{"compound": "CoCrN2", "space_group": "P-4m2", "method": "GGA-PBEsol", "formation enthalpy [eV per atom]": -0.34}
{"compound": "Y3BiO6", "space_group": "R-3", "method": "r2SCAN+rVV10", "formation enthalpy [eV per atom]": -3.24}
{"compound": "LiAg2F6", "space_group": "Pc", "method": "HSEsol", "formation enthalpy [eV per atom]": -1.47}
{"compound": "Ni7Fe10O24", "space_group": "P3m1", "method": "r²SCAN", "formation enthalpy [eV per atom]": -1.44}
{"compound": "Zn2PdIrS5", "space_group": "P1", "method": "r2SCAN+rVV10", "formation enthalpy [eV per atom]": -0.64}
{"compound": "Y4Fe3CoB4", "space_group": "P-42m", "method": "GGA-PBEsol", "formation enthalpy [eV per atom]": -0.45}
{"compound": "CuHg2NiO4", "space_group": "P2/c", "method": "r²SCAN", "formation enthalpy [eV per atom]": -0.62}
{"compound": "Ru6W4O27", "space_group": "C2/m", "method": "r2SCAN+U", "formation enthalpy [eV per atom]": -1.42}
{"compound": "LiAlTiO4", "space_group": "Imma", "method": "r²SCAN", "formation enthalpy [eV per atom]": -3.09}
{"compound": "La2ScNiPt2C4", "space_group": "Pm", "method": "r²SCAN", "formation enthalpy [eV per atom]": -0.57}
{"compound": "Mg4Si2O7F2", "space_group": "Imm2", "method": "r2SCAN+rVV10", "formation enthalpy [eV per atom]": -3.17}
{"compound": "TiP2Se6", "space_group": "R3", "method": "r2SCANh", "formation enthalpy [eV per atom]": -0.55}
{"compound": "Co5Ir2Ga", "space_group": "Amm2", "method": "r²SCAN", "formation enthalpy [eV per atom]": -0.04}
{"compound": "Zn2Sn2O5", "space_group": "P-1", "system": "NSP calculation", "method": "r2SCAN+U+rVV10", "formation enthalpy [eV per atom]": -1.69}
{"compound": "ScMo2N3", "space_group": "C2/c", "method": "r²SCAN", "formation enthalpy [eV per atom]": -1.08}
{"compound": "Mg2Pd6Pt", "space_group": "P42/mnm", "method": "r²SCAN", "formation enthalpy [eV per atom]": -0.44}
{"compound": "Mg2CrTiN4", "space_group": "C2/m", "method": "r²SCAN", "formation enthalpy [eV per atom]": -1.20}
{"compound": "CuAuGa2Al2", "space_group": "P4mm", "method": "r²SCAN", "formation enthalpy [eV per atom]": -0.25}
{"compound": "LuMgTiH7", "space_group": "R-3m", "method": "r2SCAN+rVV10", "formation enthalpy [eV per atom]": -0.48}
{"compound": "Zn2InN", "space_group": "Pmc21", "method": "r²SCAN", "formation enthalpy [eV per atom]": 0.00}
{"compound": "Mg2MoO5", "space_group": "P-1", "method": "r²SCAN", "formation enthalpy [eV per atom]": -2.55}
{"compound": "NiGa2Sb3", "space_group": "Imm2", "method": "r2SCAN+rVV10", "formation enthalpy [eV per atom]": 0.00}
{"compound": "CrAg", "space_group": "P4/nmm", "method": "r²SCAN", "formation enthalpy [eV per atom]": 0.24}
{"compound": "LaAu2InO4", "space_group": "P212121", "method": "r²SCAN", "formation enthalpy [eV per atom]": -1.73}